First-principles data

Compound & Symmetry & Functional & Result \\
\hline
TlIn₇P₈ (thallium indium phosphide) & P4̄2m, No. 111 & r2SCAN+rVV10 & formation energy -0.3 eV per atom \\
Ce₆PtZrO₁₅ (cerium platinum zirconium oxide) & Fmmm, No. 69 & r²SCAN & bulk modulus 190 GPa \\
BaSc₃Os₂Ge (barium scandium osmium germanide) & P4/nmm, No. 129 & r²SCAN & surface energy of the lowest termination of the easiest face 0.25 J/m²; work function of the lowest termination of the easiest face 1.75 eV \\
AsBeIZn & P3m1, No. 156 & r2SCAN+rVV10 & density 4.62 g/cm³; energy above competing phases 179 meV/atom; cohesive energy 2.72 eV/atom \\